Simulation summary

According to hybrid DFT (HSE06), hydrogen at an interstitial site near the interface of nitrided SiO₂ with the polar basal faces of 4H-SiC (1.5 Å into the amorphous SiO2 from interface 1, the Si face, (0001), of 4H-SiC against nitrided SiO2, bonded to 1 C at charge +2, bonded to 1 C at charge -1) (remark: one site in one model; includes a wider rearrangement of the stack; this method missed its lab check) has a 0/-1 trap level above the valence band edge of 4H-SiC of 2.78 eV, an ε(0/-1) relative to the conduction band minimum of 4H-SiC, measured downward of 0.35 eV, a thermodynamic charge-state transition energy (0/-1) measured from the valence band top of amorphous SiO₂ of 5.33 eV and a depth of the (0/-1) defect level below the conduction band edge of amorphous SiO₂ of 2.14 eV.